First-principles data

Task: estimate the DFT (r2SCAN) result for InSe (I4/mmm, tetragonal).
Answer: theoretical electronic band gap 0.00 eV
Experiment gives InSe (γ (InSe-I)) a band gap of 1.27 eV (298 K).

Task: estimate the DFT-PBEsol result for NbVAl2 (I4/mmm, tetragonal) (remark: doubtful: the cell is unstable against strain in DFT).
Answer: second-order elastic constant C11 166.4 GPa, second-order elastic constant C12 189.8 GPa, second-order elastic constant C13 107.2 GPa, second-order elastic constant C33 236.5 GPa and second-order elastic constant C44 115.5 GPa